Calculated properties

Task: estimate the B3LYP-D4/C-PCM result for the first transition state in the wet etching of SiO2 by F⁻(aq), modeled as Si-O bond breaking in the Si(OSiH3)F2-OSiH3 cluster (3 further explicit waters, etchant at 1 mol/L, associative path; at this point: Si-F forms).
Answer: Si-O distance (bond to the leaving group) 1.610 Å, magnitude of the imaginary frequency 143 cm-1, Si-F distance (forming bond) 2.358 Å and angle between the forming bond and the bond to the leaving group 81 degrees

Q: What does B3LYP-D4/C-PCM give for the second transition state for Si–O bond cleavage in the SiO2 cluster model SiF3-OSi(OH)3 by HF and H3O⁺ in aqueous solution (3 further explicit waters, etchant at 1 mol/L, its parts already together, associative path; at this point: Si-O forms)?
A: The Si-O distance (bond to the leaving group) is 1.667 Å, the magnitude of the imaginary frequency is 47 cm-1, the Si-O distance (forming bond) is 2.727 Å and the angle between the forming bond and the bond to the leaving group is 77 degrees.

Task: estimate the B3LYP-D4/C-PCM result for the transition state in the aqueous cleavage of the Si-O bond of Si(CH3)3-OSi(OH)3 (a cluster model of a silylated oxide or low-k film) by water (helped by H2SO4) (3 further explicit waters, etchant at 1 mol/L, its parts already together, direct path with no adduct; at this point: Si-O forms, Si-O breaks and H transfer).
Answer: Si-O distance (bond to the leaving group) 1.892 Å, magnitude of the imaginary frequency 91 cm-1, Si-O distance (forming bond) 2.397 Å and angle between the forming bond and the bond to the leaving group 176 degrees

Q: What does B3LYP-D4/C-PCM give for the first intermediate in the aqueous cleavage of the Si-O bond of Si(CH=CH2)(OH)2-OSiH3 (a cluster model of a low-k film or a silane's monolayer) by water (helped by H3PO4) (3 further explicit waters, etchant at 1 mol/L, associative path; at this point: adduct)?
A: The Si-O distance (bond to the leaving group) is 1.742 Å.

Q: What does B3LYP-D4/C-PCM give for the first transition state in the aqueous cleavage of the Si-O bond of Si((CH2)3NH2)(OH)2-OSiH3 (a cluster model of a low-k film or a silane's monolayer) by HF with H3O⁺ (3 further explicit waters, etchant at 1 mol/L, its parts already together, associative path; at this point: Si-F forms)?
A: The Si-O distance (bond to the leaving group) is 1.681 Å, the magnitude of the imaginary frequency is 139 cm-1, the Si-F distance (forming bond) is 2.204 Å and the angle between the forming bond and the bond to the leaving group is 173 degrees.

Task: estimate the B3LYP-D4/C-PCM result for the second transition state in the aqueous cleavage of the Si-O bond of Si(OH)3-OH by acid hydrolysis with H3O⁺ (3 further explicit waters, etchant at 1 mol/L, associative path; at this point: Si-O breaks and H transfer).
Answer: Si-O distance (bond to the leaving group) 2.028 Å and magnitude of the imaginary frequency 478 cm-1

Task: estimate the ωB97X-D3(BJ) result for the reactant complex of the gas-phase reaction Si(OCH3)3(CH2CH2CH3) + SiF(OH)(OSiH3)2 → Si(OCH3)2(CH2CH2CH3)(OSiF(OSiH3)2) + CH3OH (singlet; second reactant: a molecular model of a silanol beside a fluoride; surface modeled: silica).
Answer: Si-O distance (bond that the reaction breaks) 1.65 Å, Si-O Mayer bond order (bond that the reaction breaks) 1.07, H-O distance (bond that the reaction breaks) 0.98 Å, H-O Mayer bond order (bond that the reaction breaks) 0.90, Si-O distance (bond that the reaction forms) 3.65 Å and Si-O Mayer bond order (bond that the reaction forms) 0.00

Q: What does B3LYP-D4/C-PCM give for the second transition state in the aqueous cleavage of the Si-O bond of Si(OH)2F-OSi(OH)3 (a cluster model of SiO2) by water (helped by NH4⁺) (3 further explicit waters, etchant at 1 mol/L, associative path; at this point: H transfer)?
A: The Si-O distance (bond to the leaving group) is 1.701 Å and the magnitude of the imaginary frequency is 392 cm-1.

Q: What does B3LYP-D4/C-PCM give for the third intermediate in the aqueous cleavage of the Si-O bond of SiF3-OGe(OH)3 (a cluster model of SiGe's oxide) by F⁻ (3 further explicit waters, etchant at 1 mol/L, associative path; at this point: adduct)?
A: The Si-O distance (bond to the leaving group) is 1.981 Å.

Task: estimate the B3LYP-D4/C-PCM result for the fourth transition state in the aqueous cleavage of the Si-O bond of Si(OH)3-OSiH3 (a cluster model of SiO2) by water (helped by acetic acid) (3 further explicit waters, etchant at 1 mol/L, associative path; at this point: Si-O breaks).
Answer: Si-O distance (bond to the leaving group) 2.278 Å and magnitude of the imaginary frequency 162 cm-1

Q: What does B3LYP-D4/C-PCM give for the second intermediate in the aqueous cleavage of the Si-O bond of SiF3-OSi(OH)F2 (a cluster model of SiO2) by H3PO4 (3 further explicit waters, etchant at 1 mol/L, associative path; at this point: adduct)?
A: The Si-O distance (bond to the leaving group) is 1.730 Å.

Task: estimate the B3LYP-D4/C-PCM result for the second intermediate in the aqueous cleavage of the Si-O bond of Si(OSiH3)(OH)2-OSiH3 (a cluster model of SiO2) by HF with HCl (3 further explicit waters, etchant at 1 mol/L, its parts already together, associative path; at this point: adduct).
Answer: Si-O distance (bond to the leaving group) 1.845 Å, Si-F distance (new bond) 1.685 Å and angle between the new bond and the bond to the leaving group 176 degrees